DFT results

compound & symmetry & system & theory & result \\
\hline
FeNiCl$_4$ & C2/m & - & rev-vdW-DF2 & net magnetization 1.00 Bohr magnetons per atom \\
AgInNI & C2 & - & DFT-PBE & atomic volume 25.1 A^3/atom \\
ordered Zn$_{0.75}$Cd$_{0.25}$Te$_{0.25}$Se$_{0.75}$ & R3m & - & DFT-r2SCAN & calculated density 5.454 g/cm^3; average nearest-neighbor distance 2.519 Å; a-axis lattice constant 8.351 Å; lattice parameter c 10.18 Å; average distance between Te and its 4 nearest neighbours 2.643 Å; average distance between Se and its 4 nearest neighbours 2.527 Å \\
InBi & - & film with its surfaces parallel to the (100) planes, ~12 Å thick & DFT-PBEsol & vacuum work function 4.14 eV \\